Calculated properties

According to r²SCAN, Zn substituting for Sc at the Σ5 (210)[001] symmetric tilt grain boundary in L12 Al3Sc (substituting on the most open Sc site, one solute atom per 1.12 nm²) (remark: not checked against measurements; the solute relaxes over 1 Å off that site) has an energy of the segregated solute minus that of the solute on a substitutional site in bulk Al₃Sc of -0.68 eV.